{"compound": "Ti4Be5Si3", "space_group": "Pm", "method": "r²SCAN", "net magnetic moment [μB per atom]": 0.00}